{"compound": "AlMnFe2", "space_group": "I4/mmm, tetragonal", "method": "DFT (r2SCAN)", "net transport spin polarization along the majority-spin direction [%]": 0.00, "lowest plasma frequency ω_p along any direction [eV]": 1.63, "largest plasma energy ħω_p along any direction [eV]": 2.62, "ρ × λ [10⁻¹⁶ Ω m²]": 18.6, "resistivity–mean free path product along the most favorable axis [10⁻¹⁶ Ω m²]": 14.5, "resistivity–mean free path product along the least favorable axis [10⁻¹⁶ Ω m²]": 42.2}
{"compound": "AlLaGe", "space_group": "I4_1md, tetragonal", "method": "DFT (r2SCAN)", "net transport spin polarization along the majority-spin direction [%]": 0.00, "lowest plasma frequency ω_p along any direction [eV]": 1.18, "largest plasma energy ħω_p along any direction [eV]": 1.47, "ρ × λ [10⁻¹⁶ Ω m²]": 117.3, "resistivity–mean free path product along the most favorable axis [10⁻¹⁶ Ω m²]": 105.7, "resistivity–mean free path product along the least favorable axis [10⁻¹⁶ Ω m²]": 150.3}
{"compound": "Rh3Ti", "space_group": "Pm-3m, cubic", "method": "DFT (r2SCAN)", "net transport spin polarization along the majority-spin direction [%]": 0.00, "lowest plasma frequency ω_p along any direction [eV]": 6.09, "largest plasma energy ħω_p along any direction [eV]": 6.09, "ρ × λ [10⁻¹⁶ Ω m²]": 7.1, "resistivity–mean free path product along the most favorable axis [10⁻¹⁶ Ω m²]": 7.1, "resistivity–mean free path product along the least favorable axis [10⁻¹⁶ Ω m²]": 7.1}
{"compound": "Al3Co3Si", "space_group": "R-3m, rhombohedral", "method": "DFT (r2SCAN)", "net transport spin polarization along the majority-spin direction [%]": 28, "lowest plasma frequency ω_p along any direction [eV]": 5.37, "largest plasma energy ħω_p along any direction [eV]": 5.49, "ρ × λ [10⁻¹⁶ Ω m²]": 10.7, "resistivity–mean free path product along the most favorable axis [10⁻¹⁶ Ω m²]": 10.6, "resistivity–mean free path product along the least favorable axis [10⁻¹⁶ Ω m²]": 10.8}
{"compound": "Co2Fe", "space_group": "P4/mmm, tetragonal", "method": "DFT (r2SCAN)", "net transport spin polarization along the majority-spin direction [%]": 70, "lowest plasma frequency ω_p along any direction [eV]": 6.81, "largest plasma energy ħω_p along any direction [eV]": 7.07, "ρ × λ [10⁻¹⁶ Ω m²]": 7.7, "resistivity–mean free path product along the most favorable axis [10⁻¹⁶ Ω m²]": 7.4, "resistivity–mean free path product along the least favorable axis [10⁻¹⁶ Ω m²]": 8.6}
{"compound": "Rh2TaGa", "space_group": "I4/mmm", "method": "DFT (r2SCAN)", "net transport spin polarization along the majority-spin direction [%]": 0.00, "lowest plasma frequency ω_p along any direction [eV]": 1.87, "largest plasma energy ħω_p along any direction [eV]": 4.47, "ρ × λ [10⁻¹⁶ Ω m²]": 28.2, "resistivity–mean free path product along the most favorable axis [10⁻¹⁶ Ω m²]": 14.8, "resistivity–mean free path product along the least favorable axis [10⁻¹⁶ Ω m²]": 51.3}
{"compound": "SnIrZr", "space_group": "P-62m, hexagonal", "method": "DFT (r2SCAN)", "net transport spin polarization along the majority-spin direction [%]": 0.00, "lowest plasma frequency ω_p along any direction [eV]": 0.81, "largest plasma energy ħω_p along any direction [eV]": 4.75, "ρ × λ [10⁻¹⁶ Ω m²]": 39.9, "resistivity–mean free path product along the most favorable axis [10⁻¹⁶ Ω m²]": 14.3, "resistivity–mean free path product along the least favorable axis [10⁻¹⁶ Ω m²]": 381.8}
{"compound": "CuTiSi", "space_group": "Pnma, orthorhombic", "method": "DFT (r2SCAN)", "net transport spin polarization along the majority-spin direction [%]": 0.00, "lowest plasma frequency ω_p along any direction [eV]": 2.29, "largest plasma energy ħω_p along any direction [eV]": 3.21, "ρ × λ [10⁻¹⁶ Ω m²]": 18.7, "resistivity–mean free path product along the most favorable axis [10⁻¹⁶ Ω m²]": 13.2, "resistivity–mean free path product along the least favorable axis [10⁻¹⁶ Ω m²]": 23.8}
{"compound": "ZnRh2Ca2", "space_group": "Immm, orthorhombic", "method": "DFT (r2SCAN)", "net transport spin polarization along the majority-spin direction [%]": 0.00, "lowest plasma frequency ω_p along any direction [eV]": 3.01, "largest plasma energy ħω_p along any direction [eV]": 4.78, "ρ × λ [10⁻¹⁶ Ω m²]": 17.7, "resistivity–mean free path product along the most favorable axis [10⁻¹⁶ Ω m²]": 13.7, "resistivity–mean free path product along the least favorable axis [10⁻¹⁶ Ω m²]": 28.1}
{"compound": "cubic Al3Ti", "method": "DFT (r2SCAN)", "net transport spin polarization along the majority-spin direction [%]": 0.00, "lowest plasma frequency ω_p along any direction [eV]": 6.05, "largest plasma energy ħω_p along any direction [eV]": 6.05, "ρ × λ [10⁻¹⁶ Ω m²]": 9.4, "resistivity–mean free path product along the most favorable axis [10⁻¹⁶ Ω m²]": 9.4, "resistivity–mean free path product along the least favorable axis [10⁻¹⁶ Ω m²]": 9.4}
{"compound": "Zr2RhCu", "space_group": "P21/m", "method": "r²SCAN+rVV10", "net transport spin polarization along the majority-spin direction [%]": 0.00, "rms electron velocity at the Fermi level [10⁵ m/s]": 3.32, "lowest plasma frequency ω_p along any direction [eV]": 2.83, "ρ × λ [10⁻¹⁶ Ω m²]": 20.0, "resistivity–mean free path product along the most favorable axis [10⁻¹⁶ Ω m²]": 17.9, "resistivity–mean free path product along the least favorable axis [10⁻¹⁶ Ω m²]": 21.9}
{"compound": "Al3Np", "space_group": "Pm-3m, cubic", "method": "DFT (r2SCAN)", "net transport spin polarization along the majority-spin direction [%]": 0.00, "lowest plasma frequency ω_p along any direction [eV]": 3.63, "largest plasma energy ħω_p along any direction [eV]": 3.63, "ρ × λ [10⁻¹⁶ Ω m²]": 17.7, "resistivity–mean free path product along the most favorable axis [10⁻¹⁶ Ω m²]": 17.7, "resistivity–mean free path product along the least favorable axis [10⁻¹⁶ Ω m²]": 17.7}
{"compound": "Al5Ca", "space_group": "Cmcm, orthorhombic", "method": "DFT (r2SCAN)", "net transport spin polarization along the majority-spin direction [%]": 0.00, "lowest plasma frequency ω_p along any direction [eV]": 2.65, "largest plasma energy ħω_p along any direction [eV]": 5.78, "ρ × λ [10⁻¹⁶ Ω m²]": 16.1, "resistivity–mean free path product along the most favorable axis [10⁻¹⁶ Ω m²]": 12.3, "resistivity–mean free path product along the least favorable axis [10⁻¹⁶ Ω m²]": 40.6}
{"compound": "MnCo3Si4", "space_group": "R3", "method": "DFT (r2SCAN)", "net transport spin polarization along the majority-spin direction [%]": 96, "lowest plasma frequency ω_p along any direction [eV]": 0.34, "largest plasma energy ħω_p along any direction [eV]": 0.88, "ρ × λ [10⁻¹⁶ Ω m²]": 284.2, "resistivity–mean free path product along the most favorable axis [10⁻¹⁶ Ω m²]": 137.3, "resistivity–mean free path product along the least favorable axis [10⁻¹⁶ Ω m²]": 611.5}
{"compound": "Al5Co6Fe", "space_group": "P-3m1, trigonal", "method": "DFT (r2SCAN)", "net transport spin polarization along the majority-spin direction [%]": 0.00, "lowest plasma frequency ω_p along any direction [eV]": 0.40, "largest plasma energy ħω_p along any direction [eV]": 3.65, "ρ × λ [10⁻¹⁶ Ω m²]": 21.2, "resistivity–mean free path product along the most favorable axis [10⁻¹⁶ Ω m²]": 14.3, "resistivity–mean free path product along the least favorable axis [10⁻¹⁶ Ω m²]": 513.7}
{"compound": "Heusler AlTiCo2", "space_group": "Fm-3m, cubic", "method": "DFT (r2SCAN)", "net transport spin polarization along the majority-spin direction [%]": 0.00, "lowest plasma frequency ω_p along any direction [eV]": 3.94, "largest plasma energy ħω_p along any direction [eV]": 3.94, "ρ × λ [10⁻¹⁶ Ω m²]": 17.6, "resistivity–mean free path product along the most favorable axis [10⁻¹⁶ Ω m²]": 17.6, "resistivity–mean free path product along the least favorable axis [10⁻¹⁶ Ω m²]": 17.6}
{"compound": "full-Heusler Co2ScGe", "method": "DFT (r2SCAN)", "net transport spin polarization along the majority-spin direction [%]": 0.00, "lowest plasma frequency ω_p along any direction [eV]": 3.82, "largest plasma energy ħω_p along any direction [eV]": 3.82, "ρ × λ [10⁻¹⁶ Ω m²]": 19.5, "resistivity–mean free path product along the most favorable axis [10⁻¹⁶ Ω m²]": 19.5, "resistivity–mean free path product along the least favorable axis [10⁻¹⁶ Ω m²]": 19.5}
{"compound": "Ir2Ti", "space_group": "Cmmm, orthorhombic", "method": "DFT (r2SCAN)", "net transport spin polarization along the majority-spin direction [%]": 0.00, "lowest plasma frequency ω_p along any direction [eV]": 3.86, "largest plasma energy ħω_p along any direction [eV]": 5.71, "ρ × λ [10⁻¹⁶ Ω m²]": 10.2, "resistivity–mean free path product along the most favorable axis [10⁻¹⁶ Ω m²]": 8.3, "resistivity–mean free path product along the least favorable axis [10⁻¹⁶ Ω m²]": 17.2}
{"compound": "Al5Ca3Ba2Si5", "space_group": "P-6m2, hexagonal", "method": "DFT (r2SCAN)", "net transport spin polarization along the majority-spin direction [%]": 0.00, "lowest plasma frequency ω_p along any direction [eV]": 1.82, "largest plasma energy ħω_p along any direction [eV]": 3.85, "ρ × λ [10⁻¹⁶ Ω m²]": 24.6, "resistivity–mean free path product along the most favorable axis [10⁻¹⁶ Ω m²]": 18.7, "resistivity–mean free path product along the least favorable axis [10⁻¹⁶ Ω m²]": 66.8}
{"compound": "C15 YIr2", "space_group": "Fd-3m", "method": "DFT (r2SCAN)", "net transport spin polarization along the majority-spin direction [%]": 0.00, "lowest plasma frequency ω_p along any direction [eV]": 2.54, "largest plasma energy ħω_p along any direction [eV]": 2.54, "ρ × λ [10⁻¹⁶ Ω m²]": 25.1, "resistivity–mean free path product along the most favorable axis [10⁻¹⁶ Ω m²]": 25.1, "resistivity–mean free path product along the least favorable axis [10⁻¹⁶ Ω m²]": 25.1}
{"compound": "Ho2Rh3Ga", "space_group": "P-3m1", "method": "DFT (r2SCAN)", "net transport spin polarization along the majority-spin direction [%]": 0.00, "lowest plasma frequency ω_p along any direction [eV]": 2.91, "largest plasma energy ħω_p along any direction [eV]": 3.11, "ρ × λ [10⁻¹⁶ Ω m²]": 29.1, "resistivity–mean free path product along the most favorable axis [10⁻¹⁶ Ω m²]": 27.8, "resistivity–mean free path product along the least favorable axis [10⁻¹⁶ Ω m²]": 29.7}
{"compound": "Ir3Cr", "space_group": "Pm-3m, cubic", "method": "DFT (r2SCAN)", "net transport spin polarization along the majority-spin direction [%]": 45, "lowest plasma frequency ω_p along any direction [eV]": 7.48, "largest plasma energy ħω_p along any direction [eV]": 7.48, "ρ × λ [10⁻¹⁶ Ω m²]": 6.2, "resistivity–mean free path product along the most favorable axis [10⁻¹⁶ Ω m²]": 6.2, "resistivity–mean free path product along the least favorable axis [10⁻¹⁶ Ω m²]": 6.2}
{"compound": "AlCuSc", "space_group": "Amm2, orthorhombic", "method": "DFT (r2SCAN)", "net transport spin polarization along the majority-spin direction [%]": 0.00, "lowest plasma frequency ω_p along any direction [eV]": 2.41, "largest plasma energy ħω_p along any direction [eV]": 3.17, "ρ × λ [10⁻¹⁶ Ω m²]": 18.0, "resistivity–mean free path product along the most favorable axis [10⁻¹⁶ Ω m²]": 14.7, "resistivity–mean free path product along the least favorable axis [10⁻¹⁶ Ω m²]": 23.8}
{"compound": "AlCo6Fe5", "space_group": "Immm, orthorhombic", "method": "DFT (r2SCAN)", "net transport spin polarization along the majority-spin direction [%]": 94, "lowest plasma frequency ω_p along any direction [eV]": 5.79, "largest plasma energy ħω_p along any direction [eV]": 6.08, "ρ × λ [10⁻¹⁶ Ω m²]": 13.7, "resistivity–mean free path product along the most favorable axis [10⁻¹⁶ Ω m²]": 13.0, "resistivity–mean free path product along the least favorable axis [10⁻¹⁶ Ω m²]": 14.8}